Computed values

the reaction CH3CH2CH2CH3* → CH3CH2CH2CH2* + H* on Ir(100) by harmonic transition-state theory on RPBE//rev-vdW-DF2 -> log10 of the backward rate constant in s⁻¹ (300 °C, per site at unit coverages) 7.3, log10 of the reaction probability per collision from the gas (300 °C) -10.2
the reaction Rh(MeCp)* + H* → Rh* + MeCpH* on Rh(100), MeCpH: 1-methylcyclopentadiene by harmonic transition-state theory on RPBE//rev-vdW-DF2 (remark: the saddle is only one stage's, and another may be higher; the barrier may be far too high, as the path may not begin at the reactant's lowest pose; DFT didn't follow the whole path) -> log10 of the backward rate constant in s⁻¹ (300 °C, per site at unit coverages) 5.7
the reaction SiH3Cl* → SiH3* + Cl* on Si-terminated IrSi(011) (axes b < a < c) precovered with 7.6 Si per nm², 1.57 nm² cell by harmonic transition-state theory on RPBE//rev-vdW-DF2 (remark: the surface itself rearranges) -> log10 of the backward rate constant in s⁻¹ (300 °C, per site at unit coverages) -1.7
SiH2Cl2(a) → SiHCl2(a) + H(a) on Si-terminated t-WSi2(112) predosed to a coverage of 14.5 O atoms/nm², 1.24 nm² cell by harmonic transition-state theory on optB88-vdW//rev-vdW-DF2 (remark: the same calculation in rev-vdW-DF2 missed its lab check on clean surfaces' barriers; the surface itself rearranges; the layer rearranges into a higher form than its reference, and a lower one may exist; an adsorbed state may be short-lived; the layer rearranges into a lower form than its reference; the layer has a lower arrangement that the search missed; the barrier may be too high, as the path starts above the reactants' lowest state; may include a further rebuilding of the surface) -> log10 of the backward rate constant in s⁻¹ (300 °C, per site at unit coverages) -4.0
reaction C2H2* → 2 CH* on Al-terminated θ-CuAl2(001) precovered with 5.5 N per nm², 1.46 nm² cell by harmonic transition-state theory on rev-vdW-DF2 (remark: this method missed its lab check on clean surfaces' barriers; the surface itself rearranges; the barrier may be too high, as the path starts above the reactants' lowest state; the layer rearranges into a higher form than its reference, and a lower one may exist) -> log10 of the backward rate constant in s⁻¹ (300 °C, per site at unit coverages) -6.6
the reaction SiH3CH3* → CH3* + SiH3* on Si-terminated tetragonal MoSi2(112) precovered with 8.1 Cl per nm², 1.24 nm² cell by harmonic transition-state theory on optB88-vdW//rev-vdW-DF2 (remark: the same calculation in rev-vdW-DF2 missed its lab check on clean surfaces' barriers; the surface itself rearranges; the layer rearranges into a higher form than its reference, and a lower one may exist; the layer has a lower arrangement that the search missed; may include a further rebuilding of the surface) -> log10 of the backward rate constant in s⁻¹ (300 °C, per site at unit coverages) -2.7
reaction Ti(N(CH3)2)3(Cp)* → Ti(CH3NCH2)(N(CH3)2)2(Cp)* + H* on Si-terminated TiSi(210) (axes b < c < a) by harmonic transition-state theory on rev-vdW-DF2 (remark: this method missed its lab check on barriers; the barrier may be too low, as DFT didn't follow the whole path) -> log10 of the backward rate constant in s⁻¹ (300 °C, per site at unit coverages) 8.4
the reaction AlFI2* → AlI2* + F* on Al-terminated NiAl(100) by harmonic transition-state theory on rev-vdW-DF2 (remark: this method missed its lab check on barriers; an adsorbate has partly split) -> log10 of the backward rate constant in s⁻¹ (300 °C, per site at unit coverages) 7.5
dissociation of adsorbed Si3H8 into adsorbed SiH3SiH2 and SiH3 on Si-terminated Mo3Si(110) with 14.8 preadsorbed F atoms per nm², 1.35 nm² cell by harmonic transition-state theory on RPBE//rev-vdW-DF2 (remark: the surface itself rearranges; the layer rearranges into a higher form than its reference, and a lower one may exist; the layer rearranges into a lower form than its reference; the layer has a lower arrangement that the search missed; counts from the reactant's rearranged layer; the top may be too high, as its layer is in a higher form than the reactant's; may include a further rebuilding of the surface; the barrier may be too low, as DFT didn't follow the whole path; an earlier saddle may be higher) -> log10 of the backward rate constant in s⁻¹ (300 °C, per site at unit coverages) -15.2
the reaction AlCpI2* → AlI2* + (Cp)* on Al-terminated Ni2Al3(10-11) by harmonic transition-state theory on rev-vdW-DF2 (remark: this method missed its lab check on barriers) -> log10 of the backward rate constant in s⁻¹ (300 °C, per site at unit coverages) 5.6, log10 of the reaction probability per collision from the gas (300 °C) 0.0
elementary step RuCl4* → RuCl3* + Cl* on RuSi(110) (CsCl structure, Ru/Si termination) precovered with 14.4 Si nm⁻², 0.97 nm² cell by harmonic transition-state theory on RPBE//rev-vdW-DF2 (remark: the surface itself rearranges; the layer rearranges into a higher form than its reference, and a lower one may exist; an adsorbed state may be short-lived; no saddle was found on the path; further bonds break past the saddle) -> log10 of the backward rate constant in s⁻¹ (300 °C, per site at unit coverages) -26.2
reaction Mo(PhMe)2* → Mo(cyclo[C(CH2)CHCHCHCHCH])(PhMe)* + H* on Mo(110) precovered with 9.1 O per nm², 1.75 nm² cell by harmonic transition-state theory on rev-vdW-DF2 (remark: this method missed its lab check on clean surfaces' barriers; the barrier may be too high, as the path starts above the reactants' lowest state; the layer rearranges into a higher form than its reference, and a lower one may exist) -> log10 of the backward rate constant in s⁻¹ (300 °C, per site at unit coverages) -9.1